DFT results

| Crystal | Space group | Theory | Result |
|---|---|---|---|
| ScNiRh$_{2}$ | No. 123 | r2SCAN | ρλ product along the least favorable axis 8.17 ×10⁻¹⁶ Ω m² |
| TbAu3Al7 | R-3c | r2SCAN | ρλ product along the least favorable axis 66.0 ×10⁻¹⁶ Ω m² |
| AcPaPt$_{2}$Ge$_{2}$ | No. 164 | r2SCAN | ρλ product along the least favorable axis 436 ×10⁻¹⁶ Ω m² |
| Mg3CrAu12 | P4/mmm | r2SCAN | ρλ product along the least favorable axis 12.1 ×10⁻¹⁶ Ω m²; current spin polarisation P -2 % |
| V$_{2}$NiCu | No. 123 | r2SCAN | ρλ product along the least favorable axis 12.1 ×10⁻¹⁶ Ω m² |
| Ti4MnN2 | Cmcm | r2SCAN | ρλ product along the least favorable axis 126 ×10⁻¹⁶ Ω m² |
| YCu$_{2}$In | No. 194 | r2SCAN | ρλ product along the least favorable axis 13.6 ×10⁻¹⁶ Ω m² |
| Ca$_{2}$Pd$_{5}$Au$_{2}$In | No. 127 | r2SCAN | ρλ product along the least favorable axis 35.5 ×10⁻¹⁶ Ω m² |
| LaMg$_{3}$Ir$_{2}$ | No. 12 | r2SCAN | ρλ product along the least favorable axis 41.9 ×10⁻¹⁶ Ω m² |
| SrMgGa3 | I-4m2 | r2SCAN | ρλ product along the least favorable axis 32.1 ×10⁻¹⁶ Ω m² |
| Ti$_{4}$NbIn$_{5}$ | No. 123 | r2SCAN | ρλ product along the least favorable axis 54.3 ×10⁻¹⁶ Ω m² |
| SmPtAs | No. 194 | r2SCAN | ρλ product along the least favorable axis 44.0 ×10⁻¹⁶ Ω m² |
| Zr$_{4}$AuGa | No. 124 | r2SCAN | ρλ product along the least favorable axis 22.7 ×10⁻¹⁶ Ω m² |
| Y$_{2}$Au$_{3}$Si | No. 25 | r2SCAN | ρλ product along the least favorable axis 34.5 ×10⁻¹⁶ Ω m² |
| Mg$_{2}$CoPt$_{9}$ | No. 123 | r2SCAN | ρλ product along the least favorable axis 14.0 ×10⁻¹⁶ Ω m² |
| Sr2SnGe3 | Pnma | r2SCAN | ρλ product along the least favorable axis 198 ×10⁻¹⁶ Ω m² |